| Formula | Space group | Theory | Reflectance (λ = 450 nm) [%] | Reflectance (λ = 550 nm) [%] | Reflectance (λ = 633 nm) [%] | Reflectance (λ = 650 nm) [%] |
|---|---|---|---|---|---|---|
| Y2ScRh4Ge3 | P-4m2 | r2SCAN meta-GGA | 51 | 48 | 47 | 46 |
| MgIrGa4 | C2/m | r2SCAN meta-GGA | 61 | 57 | 58 | 59 |
| S4V5 | I4/m | r2SCAN meta-GGA | 46 | 47 | 50 | 51 |
| GaO9Sr3Ti2 | P-3m1 | r2SCAN meta-GGA | 14 | 12 | 10 | 10 |
| Al3Ba2SnZn4 | P-4m2 | r2SCAN meta-GGA | 58 | 53 | 57 | 57 |
| ordered Ba0.5Ca0.5Pd | R-3m | r2SCAN meta-GGA | 43 | 44 | 50 | 53 |
| Cu2SnY2 | Cmmm | r2SCAN meta-GGA | 46 | 43 | 48 | 50 |
| Cu3Ni5Zn3 | P1 | r2SCAN meta-GGA | 54 | 58 | 61 | 62 |
| La2Pd2Zn | P4/mbm | r2SCAN meta-GGA | 44 | 53 | 60 | 61 |
| MgPdSc2 | P4/mmm | r2SCAN meta-GGA | 44 | 52 | 52 | 53 |
| As2Pd2Sr | P4/nmm | r2SCAN meta-GGA | 29 | 57 | 63 | 64 |
| Y2VRu5Si2 | P4/mbm | r2SCAN meta-GGA | 53 | 55 | 54 | 54 |
| Ni5PZr | P4/mmm | r2SCAN meta-GGA | 54 | 60 | 56 | 56 |
| Mn5Si | Cmmm | r2SCAN meta-GGA | 49 | 52 | 51 | 51 |
| PSeSn4Te2 | P2/m | r2SCAN+rVV10 | 70 | 72 | 72 | 72 |
| Pt2YZn3 | Immm | r2SCAN meta-GGA | 52 | 54 | 64 | 64 |
| MgRuAs | P-62m | r2SCAN meta-GGA | 45 | 48 | 50 | 49 |
| BIr2Mg2 | Immm | r2SCAN meta-GGA | 31 | 34 | 38 | 39 |
| AlIrPdZn | P4mm | r2SCAN meta-GGA | 43 | 51 | 55 | 56 |
| Pd6Pt2W | C2/m | r2SCAN meta-GGA | 69 | 69 | 69 | 69 |
| PdZnAl4 | I41/amd | r2SCAN meta-GGA | 61 | 42 | 39 | 42 |
| C2NiTi4 | Cmcm | r2SCAN meta-GGA | 47 | 43 | 45 | 46 |
| Ti3NbN | C2/m | r2SCAN meta-GGA | 51 | 55 | 58 | 58 |
| CeFeGe3 | I4mm | r2SCAN meta-GGA | 50 | 53 | 50 | 50 |